Calculated properties

Calculations on Mg₃Ga₁₀As₁₂ [#156] with DFT-r2SCAN yield a total magnetic moment per atom of 0.00 μB per atom.
Calculations on Ni₅Ag₃ZnIn₉Sn₂ [#156] with DFT-r2SCAN yield a total magnetic moment per atom of 0.00 μB per atom.
With DFT-r2SCAN, we obtain for Ni₂PtGa [#123] a total magnetic moment per atom of 0.24 μB per atom.
Calculations on Al₂Te₂Se [#36] with optB88-vdW yield a total magnetic moment per atom of 0.00 μB per atom.
Calculations on BaLaPt₄ [#216] with DFT-r2SCAN yield a total magnetic moment per atom of 0.00 μB per atom.
With DFT-PBEsol, we obtain for rock salt ThGe a total magnetic moment per atom of 0.00 μB per atom.
Calculations on Ta2NF7 [C2/m] with DFT-HSE06 yield a total magnetic moment per atom of 0.00 μB per atom.
Calculations on Cs₃K(TeO₃)₂ [#2] with r2SCAN+rVV10 yield a total magnetic moment per atom of 0.00 μB per atom.
With DFT-r2SCAN, we obtain for Ra₃Ge₂Po₆ [#167] a total magnetic moment per atom of 0.00 μB per atom.
With DFT-r2SCAN, we obtain for Co₄GeP₃ [#6] (remark: the magnetic order is undecided) a total magnetic moment per atom of 0.06 μB per atom.
Calculations on Ca2AlNbO6 [P21/c] with DFT-r2SCAN yield a total magnetic moment per atom of 0.00 μB per atom.
Calculations on Li₅Zn₂N₃ [#166] with r2SCANh yield a total magnetic moment per atom of 0.00 μB per atom.
Calculations on Li₂CaAl₄Te₈ [#81] with DFT-r2SCAN yield a total magnetic moment per atom of 0.00 μB per atom.
With DFT-r2SCAN, we obtain for YCrTeO6 [P-31c] a total magnetic moment per atom of 0.00 μB per atom.
With DFT-HSE06, we obtain for BaCaNF [#59] a total magnetic moment per atom of 0.00 μB per atom.
With r2SCAN+D4, we obtain for TiSeS [#164] a total magnetic moment per atom of 0.00 μB per atom.
Calculations on FeB3 [P-6m2] with DFT-r2SCAN yield a total magnetic moment per atom of 0.37 μB per atom.
With HSEsol, we obtain for Mg3Zn5Mo8O31(O2) [Pm] a total magnetic moment per atom of 0.00 μB per atom.
With r2SCAN+rVV10, we obtain for Rh₃Pt₃Sn₂Bi₄ [#164] a total magnetic moment per atom of 0.00 μB per atom.
With DFT (LDA), we obtain for Sc₂Hf₆N₇ [#225] a total magnetic moment per atom of 0.00 μB per atom.
Calculations on ZnWN₂ [#186] with DFT-r2SCAN yield a total magnetic moment per atom of 0.00 μB per atom.
Calculations on BaZn3(NH2)3F5 [P1] with DFT-r2SCAN yield a total magnetic moment per atom of 0.00 μB per atom.
With r2SCAN+rVV10, we obtain for GaGeAsO₆ [#149] a total magnetic moment per atom of 0.00 μB per atom.
With r2SCAN+rVV10, we obtain for (CH₄)₃(S₆) [#146] a total magnetic moment per atom of 0.00 μB per atom.